Computed values

Neutral antisite lanthanum on the magnesium sublattice in MgLaPd [#189] (27-atom cell, from the pure elements) was studied in PET-OMat-S (machine-learned potential), where its formation energy equals 0.62 eV. Within hybrid DFT (HSE06), RbHgF₂Br [#11] is found to have a calculated band gap of 3.71 eV. Within hybrid DFT (HSE06), Zn₂SnSeS₃ [#8] is found to have a volume of 23.4 Å³ per atom. Within DFT (r2SCAN), Nb₂B [#58] is found to have a lattice constant a of 5.130 Å, a lattice constant b of 5.476 Å, a lattice constant c of 3.193 Å, a density of 7.281 g/cm³, a mean distance to the nearest neighbour of 2.240 Å and a mean distance from B to its 6 nearest neighbours of 2.253 Å.